Task: estimate the PBE0-D3(BJ) result for gaseous ZnCl(acac) (acac: acetylacetonato).
Answer: d(Zn-Cl), centre to ligand 2.101 Å, d(Zn-O), centre to ligand 1.911 Å, central Zn atomic charge from intrinsic atomic orbitals 1.45 e and QTAIM charge on the central Zn 1.26 e

Task: estimate the GGA-PBEsol result for Hf0.5Zr0.5O2, tetragonal, S.G. P42/nmc, cation sites 6.25% Ge and 6.25% Ti (stress-free, one quasi-random Hf14Zr14Ge2Ti2O64 cell) (remark: not checked against measurements; the tetragonal cell is distorted, and is tetragonal only on average; the cell is held, and may deform if free).
Answer: mean optical dielectric constant 5.39

Q: What does harmonic transition-state theory on optB88-vdW//rev-vdW-DF2 give for the dissociation of adsorbed BHCl2 into adsorbed BHCl and Cl on Mo(111) (remark: the same calculation in rev-vdW-DF2 missed its lab check on barriers; a reactant or product has no intact minimum; further bonds break past the saddle)?
A: The base-10 logarithm of the forward reaction rate constant in s⁻¹ at 200 °C is 12.2, the base-10 logarithm of the forward reaction rate constant in s⁻¹ at 300 °C is 12.3, the base-10 logarithm of the forward reaction rate constant in s⁻¹ at 400 °C is 12.4 and the log10 of the reaction probability per gas-surface collision at 300 °C is 0.0.

Task: estimate the optB88-vdW//rev-vdW-DF2 result for Al(N(CH3)2)3Cl on Al-terminated γ-TiAl(110) (remark: the same calculation in rev-vdW-DF2 missed its lab check).
Answer: reaction energy of formation from solid aluminum and the gases CH4, NH3, HCl and H2 0.26 eV

Task: estimate the scalar-relativistic MP2 result for an isolated pair of neutral Al and Ir atoms (lowest electronic state found, relative to the separate atoms) (remark: not checked against measurements).
Answer: interaction energy ΔE_int at 0.6 Å 797.9 eV, interaction energy ΔE_int at 0.7 Å 471.1 eV and interaction energy ΔE_int at 0.8 Å 290.0 eV

Task: estimate the PBE0-D3(BJ)//ωB97X-D3(BJ) result for the gas-phase dissociative electron attachment e⁻ + TeHI → TeI⁻ + H (remark: not checked against measurements).
Answer: 0 K thermochemical threshold energy 0.14 eV

Q: What does harmonic transition-state theory on r²SCAN+rVV10//rev-vdW-DF2 give for the elementary step RuCl2(CO)2* → RuCl(CO)2* + Cl* on the Ru/Si-terminated (110) surface of RuSi in the CsCl structure type (remark: the same calculation in rev-vdW-DF2 missed its lab check on barriers; the saddle has no imaginary mode on a rigid slab)?
A: The base-10 logarithm of the forward reaction rate constant in s⁻¹ at 200 °C is 5.0, the base-10 logarithm of the forward reaction rate constant in s⁻¹ at 300 °C is 6.5, the base-10 logarithm of the forward reaction rate constant in s⁻¹ at 400 °C is 7.5 and the log10 kb (s⁻¹ per site, unit coverages) at 300 °C is 7.1.

Q: What does rev-vdW-DF2//r²SCAN+rVV10 give for SiCl4 adsorbed on fluorinated anatase TiO2(001), with 4.7 terminal F per nm² (coverage 0.78 per nm², intact) (remark: not checked against measurements; the real surface's reconstruction is left out)?
A: The Ead (negative values indicate attraction to the surface) is -0.72 eV.

Q: What does rev-vdW-DF2//r²SCAN+rVV10 give for the reaction GeH3Cl(g) → GeH3* + Cl* (dissociative adsorption; the two halves go to facing atoms of two dimer rows) at whichever two nearby dimer atoms give the lowest path (bare Si and bare Si) on clean Si(001)-2×1 (2.36 nm² cell) (remark: not checked against measurements)?
A: The precursor-state adsorption energy before reaction (negative = bound) is -0.60 eV and the best-site reaction energy, separated reactants to product (best of the sites found) is -2.51 eV.

Task: estimate the a collision-limit estimate on PBE0-D3(BJ) result for the gas-phase reaction IrF5 → IrF4 + F (remark: not checked against measurements).
Answer: upper bound on log10(k∞/s⁻¹) at 200 °C -3.0, upper bound on log10(k∞/s⁻¹) at 300 °C 0.3 and upper bound on log10(k∞/s⁻¹) at 400 °C 2.7

Q: What does DD-r²SCAN give for W on Ga's site in wurtzite GaN [P63mc] (in its lowest form at each charge) (remark: not checked against measurements)?
A: The triple donor level (3+/2+) above Ev is 1.59 eV, the ∂(ε(+3/+2) − E_VBM)/∂P is -14 meV/GPa and the shift per unit pressure of the (+3/+2) trap depth measured from the conduction band edge, EC − ET is 52 meV/GPa.

Task: estimate the LAK on r²SCAN geometries result for a Zn atom (bonded to 4 O at 1.93 to 2.15 Å) in a-In–Ga–Zn–O with cation ratio In:Ga:Zn = 2:2:1 (defect-free, quenched sample 7) (remark: such values missed their lab check; a learned potential made the glass).
Answer: C_Q(⁶⁷Zn) 23.8 MHz